Computed values

NaAg2TlCl6 (R3, #146) by DFT-PBEsol (remark: without LO-TO splitting) → top zone-centre optical mode 231 1/cm